First-principles data

indium gallium oxide (amorphous, 3 In per 1 Ga), In atom (bonded to 5 O and 1 H; to 6 O without the defect; 1.93 Å from the defect) at an O vacancy holding two H (charge 0; as two H on metals; the missing O was bonded to 4 In; nearest metals In at 2.2 Å, In at 2.2 Å, In at 2.2 Å, In at 2.4 Å and In at 3.7 Å); r²SCAN (remark: not checked against measurements; a learned potential made the glass; with the core hole its sign may differ); initial-state In 1s core-level binding energy shift relative to the In average in the defect-free film: 0.31 eV; In 1s binding energy shift without final-state effects, relative to the same atom in the absence of the defect: 0.37 eV
amorphous indium gallium zinc oxide with an atomic ratio of In:Ga:Zn = 5:1:6, In atom (bonded to 6 O; 3.95 Å from the defect) at an O vacancy holding one H (charge -1; as H on metal; the missing O was bonded to 3 In and 1 Ga; nearest metals In at 2.2 Å, In at 2.6 Å, Ga at 2.7 Å, In at 2.8 Å and In at 3.3 Å); r²SCAN (remark: not checked against measurements; a learned potential made the glass; it may ionize in a larger cell; metals trap two of the electrons, and in HSE06 such forms are almost never as stable as charge +1; without the cell's charged background, about 0.2 eV higher per unit of positive charge; with the core hole its sign may differ); initial-state In 1s core-level binding energy shift relative to the In average in the defect-free film: -0.29 eV; In 1s binding energy shift without final-state effects, relative to the same atom in the absence of the defect: -0.04 eV
amorphous indium gallium zinc oxide with an atomic ratio of In:Ga:Zn = 1:4:1, In atom (bonded to 6 O; 3.57 Å from the defect) at an O vacancy holding one H (charge -1; as H on metal; the missing O was bonded to 2 Ga; nearest metals Ga at 1.9 Å, Ga at 2.3 Å, Zn at 2.6 Å, Ga at 2.9 Å and Zn at 3.0 Å); r²SCAN (remark: not checked against measurements; a learned potential made the glass; metals trap two of the electrons, and in HSE06 such forms are almost never as stable as charge +1; without the cell's charged background, about 0.2 eV higher per unit of positive charge; with the core hole its sign may differ); initial-state In 1s core-level binding energy shift relative to the In average in the defect-free film: -0.01 eV; In 1s binding energy shift without final-state effects, relative to the same atom in the absence of the defect: -0.31 eV
amorphous In-Ga oxide (In:Ga = 2:1), In atom (bonded to 6 O; 3.94 Å from the defect) at an O vacancy holding one H (charge -1; as H on metal; the missing O was bonded to 4 In; nearest metals In at 2.0 Å, In at 2.2 Å, In at 2.4 Å, In at 2.6 Å and Ga at 3.4 Å); r²SCAN (remark: not checked against measurements; a learned potential made the glass; it may ionize in a larger cell; metals trap two of the electrons, and in HSE06 such forms are almost never as stable as charge +1; includes a lasting rearrangement of the glass; without the cell's charged background, about 0.2 eV higher per unit of positive charge; with the core hole its sign may differ); initial-state In 1s core-level binding energy shift relative to the In average in the defect-free film: 0.47 eV; In 1s binding energy shift without final-state effects, relative to the same atom in the absence of the defect: -0.04 eV
indium zinc oxide (amorphous, 1 In per 5 Zn), In atom (with a share of the trapped electrons; neighbours O at 2.13, 2.17 and 2.35 Å; nearest metal Zn at 2.64 Å; 2.64 Å from the defect) at interstitial H (charge -1; as a hydroxyl; nearest metals Zn at 2.2 Å, Zn at 2.3 Å, Zn at 2.4 Å, Zn at 2.4 Å and Zn at 2.5 Å); r²SCAN (remark: not checked against measurements; a learned potential made the glass; metals trap two of the electrons, and in HSE06 such forms are almost never as stable as charge +1; includes a lasting rearrangement of the glass; without the cell's charged background, about 0.2 eV higher per unit of positive charge; with the core hole its sign may differ); initial-state In 1s core-level binding energy shift relative to the In average in the defect-free film: 0.59 eV; In 1s binding energy shift without final-state effects, relative to the same atom in the absence of the defect: 0.38 eV
amorphous In-Zn oxide (In:Zn = 5:1), In atom (neighbours O at 2.09, 2.13, 2.18, 2.18 and 2.18 Å; H at 1.87 Å; nearest metal In at 3.13 Å; 1.87 Å from the defect) at an O vacancy with one H 3.7 Å away (charge -1; as H on metal; the missing O was bonded to 3 In; the metals nearest to the vacant site are In at 1.9 Å, In at 2.0 Å, In at 2.4 Å, In at 2.7 Å and Zn at 4.0 Å); r²SCAN (remark: not checked against measurements; a learned potential made the glass; the structure isn't a minimum in HSE06; it may ionize in a larger cell; metals trap two of the electrons, and in HSE06 such forms are almost never as stable as charge +1; without the cell's charged background, about 0.2 eV higher per unit of positive charge; with the core hole its sign may differ); initial-state In 1s core-level binding energy shift relative to the In average in the defect-free film: -0.59 eV; In 1s binding energy shift without final-state effects, relative to the same atom in the absence of the defect: -0.12 eV
amorphous In-Ga-Zn oxide (In:Ga:Zn = 5:1:3), In atom (with a share of the trapped electrons; neighbours O at 2.16, 2.18, 2.23 and 2.28 Å; nearest metal Ga at 2.86 Å; 2.08 Å from the defect) at an O vacancy holding one H (charge -1; as H on metal; the missing O was bonded to 2 In, 1 Ga and 1 Zn; nearest metals Ga at 1.8 Å, In at 2.1 Å, In at 2.2 Å, Zn at 2.2 Å and In at 3.5 Å); r²SCAN (remark: not checked against measurements; a learned potential made the glass; it may ionize in a larger cell; metals trap two of the electrons, and in HSE06 such forms are almost never as stable as charge +1; without the cell's charged background, about 0.2 eV higher per unit of positive charge; with the core hole its sign may differ); initial-state In 1s core-level binding energy shift relative to the In average in the defect-free film: 0.11 eV; In 1s binding energy shift without final-state effects, relative to the same atom in the absence of the defect: -0.09 eV
indium zinc oxide (amorphous, 2 In per 1 Zn), In atom (bonded to 6 O; 3.47 Å from the defect) at an O vacancy holding one H (charge +1; as H on metal; the missing O was bonded to 3 In and 1 Zn; nearest metals In at 2.3 Å, In at 2.4 Å, In at 2.4 Å, Zn at 2.7 Å and In at 2.9 Å); r²SCAN (remark: not checked against measurements; a learned potential made the glass; the structure isn't a minimum in HSE06; includes a lasting rearrangement of the glass; without the cell's charged background, about 0.2 eV higher per unit of positive charge; with the core hole its sign may differ); initial-state In 1s core-level binding energy shift relative to the In average in the defect-free film: -0.07 eV; In 1s binding energy shift without final-state effects, relative to the same atom in the absence of the defect: -0.06 eV
amorphous indium gallium zinc oxide with an atomic ratio of In:Ga:Zn = 1:1:2, In atom (bonded to 5 O and 1 H; to 6 O without the defect; 2.37 Å from the defect) at an O vacancy holding two H (charge +2; as one H on metal and a hydroxyl; the missing O was bonded to 2 In and 2 Zn; nearest metals Zn at 1.9 Å, In at 2.2 Å, In at 2.5 Å, Zn at 2.6 Å and Ga at 3.3 Å); r²SCAN (remark: not checked against measurements; a learned potential made the glass; without the cell's charged background, about 0.2 eV higher per unit of positive charge; with the core hole its sign may differ); initial-state In 1s core-level binding energy shift relative to the In average in the defect-free film: 0.44 eV; In 1s binding energy shift without final-state effects, relative to the same atom in the absence of the defect: 0.34 eV
amorphous indium gallium zinc oxide with an atomic ratio of In:Ga:Zn = 2:1:2, In atom (bonded to 5 O; to 4 O without the defect; 2.52 Å from the defect) at interstitial H (charge -1; as a hydroxyl; nearest metals Zn at 2.4 Å, In at 2.5 Å, Zn at 2.7 Å, In at 2.9 Å and In at 3.0 Å); r²SCAN (remark: not checked against measurements; a learned potential made the glass; it may ionize in a larger cell; metals trap two of the electrons, and in HSE06 such forms are almost never as stable as charge +1; without the cell's charged background, about 0.2 eV higher per unit of positive charge; with the core hole its sign may differ); initial-state In 1s core-level binding energy shift relative to the In average in the defect-free film: 0.02 eV; In 1s binding energy shift without final-state effects, relative to the same atom in the absence of the defect: -0.12 eV
amorphous In2O3, In atom (with a share of the trapped electrons; neighbours O at 2.12, 2.14, 2.22 and 2.25 Å; nearest metal In at 3.16 Å; 2.46 Å from the defect) at interstitial H (charge -1; as a hydroxyl; nearest metals In at 2.5 Å, In at 2.7 Å, In at 2.8 Å, In at 2.9 Å and In at 2.9 Å); r²SCAN (remark: not checked against measurements; a learned potential made the glass; it may ionize in a larger cell; metals trap two of the electrons, and in HSE06 such forms are almost never as stable as charge +1; includes a lasting rearrangement of the glass; without the cell's charged background, about 0.2 eV higher per unit of positive charge; with the core hole its sign may differ); initial-state In 1s core-level binding energy shift relative to the In average in the defect-free film: 0.39 eV; In 1s binding energy shift without final-state effects, relative to the same atom in the absence of the defect: 0.04 eV
amorphous indium gallium zinc oxide with an atomic ratio of In:Ga:Zn = 2:3:1, In atom (bonded to 6 O; to 5 O without the defect; 2.74 Å from the defect) at interstitial H (charge -1; as a hydroxyl; nearest metals In at 2.6 Å, Ga at 2.6 Å, In at 2.7 Å, Ga at 2.8 Å and In at 2.8 Å); r²SCAN (remark: not checked against measurements; a learned potential made the glass; metals trap two of the electrons, and in HSE06 such forms are almost never as stable as charge +1; includes a lasting rearrangement of the glass; without the cell's charged background, about 0.2 eV higher per unit of positive charge; with the core hole its sign may differ); initial-state In 1s core-level binding energy shift relative to the In average in the defect-free film: -0.65 eV; In 1s binding energy shift without final-state effects, relative to the same atom in the absence of the defect: -0.73 eV
indium gallium oxide (amorphous, 1 In per 5 Ga), In atom (bonded to 6 O; 3.79 Å from the defect) at an O vacancy holding two H (charge 0; as two H on metals; the missing O was bonded to 1 In and 2 Ga; nearest metals Ga at 1.6 Å, Ga at 2.1 Å, In at 2.4 Å, Ga at 3.2 Å and Ga at 3.6 Å); r²SCAN (remark: not checked against measurements; a learned potential made the glass; with the core hole its sign may differ); initial-state In 1s core-level binding energy shift relative to the In average in the defect-free film: 0.11 eV; In 1s binding energy shift without final-state effects, relative to the same atom in the absence of the defect: -0.06 eV
amorphous indium gallium zinc oxide with an atomic ratio of In:Ga:Zn = 2:1:1, In atom (bonded to 5 O; to 6 O without the defect; 3.24 Å from the defect) at interstitial H (charge -1; as a hydroxyl; nearest metals Zn at 2.6 Å, In at 2.7 Å, In at 3.0 Å, In at 3.1 Å and In at 3.1 Å); r²SCAN (remark: not checked against measurements; a learned potential made the glass; metals trap two of the electrons, and in HSE06 such forms are almost never as stable as charge +1; includes a lasting rearrangement of the glass; without the cell's charged background, about 0.2 eV higher per unit of positive charge; with the core hole its sign may differ); initial-state In 1s core-level binding energy shift relative to the In average in the defect-free film: 0.56 eV; In 1s binding energy shift without final-state effects, relative to the same atom in the absence of the defect: 0.06 eV